DFT results

Formula	System	Method	Remark	Electron work function [eV]
Mo1 S2 Se2 Ta1	freestanding sheet	MVS	doubtful	6.11
Mo1 Re1 S4	freestanding sheet, in-plane εxx = εyy = +4.5%	DFT (LDA)	-	4.75
S3 Sn1 Te1 Ti1	freestanding sheet, at the lattice parameters of ZrSnTeS3	TASK	doubtful	5.83
WReSeS3	sheet	SOGGA	doubtful	4.06
ordered HfSe0.75Te1.25	freestanding sheet	DFT (PBEsol)	-	4.77
ZrTe2	sheet	DFT (r2SCAN)	-	4.93
AgSbGa2S5	sheet	DFT (PBEsol)	doubtful	3.98
Nb2S3Te	sheet, +1.6% uniaxial strain along a shortest lattice vector	DFT (r2SCAN)	doubtful	5.95
Ga3 Hg3 Se4 Te2	freestanding sheet	DFT (r2SCAN)	doubtful	5.13
Se4 Sn1 Zr1	freestanding sheet	DFT (LDA)	doubtful	6.17
TiReSe4	sheet	DFT (PBEsol)	-	5.30
Hf1 S2 Se2 Ta1	freestanding sheet, in-plane εxx = εyy = +1.2%	DFT (LDA)	-	5.24
S2 Ta1	freestanding sheet, +2.4% in-plane uniaxial strain perpendicular to the shortest lattice vector, other dimensions fixed	DFT (r2SCAN)	-	6.08
Se1 Te1 W1	freestanding sheet	r²SCAN+rVV10	-	4.56
Co1 Fe1 I1 P1	freestanding sheet, in-plane εxx = εyy = +2%	DFT (r2SCAN)	doubtful	3.15
GeInGaTe4	sheet	hybrid DFT (HSE06)	doubtful: this k-mesh is coarse for a metal	5.37
S3 Se1 Ti1 W1	freestanding sheet	DFT (PBEsol)	doubtful	5.77
Nb1 Se4 Sn1	freestanding sheet, in-plane εxx = εyy = +2%	DFT (LDA)	-	5.78
S2 Se2 Ta1 Ti1	freestanding sheet	DFT (LDA)	doubtful	5.97
NpSO5	sheet	DFT (PBEsol)	doubtful	6.30
Bi2 Ge1 Se4	freestanding sheet	DFT (LDA)	doubtful	5.02
Am1 Br1 O1	freestanding sheet, in-plane εxx = εyy = +2.25%	DFT (PBEsol)	doubtful	5.40
Mo1 Re1 Se4	freestanding sheet, uniaxial Δa/a0 = +1% at fixed transverse dimensions, with a the shortest lattice vector	WC	-	4.53
Nb1 Te4 W1	freestanding sheet, uniaxial strain εyy = +1%, y in-plane and ⊥ shortest lattice vector	DFT (PBEsol)	-	5.00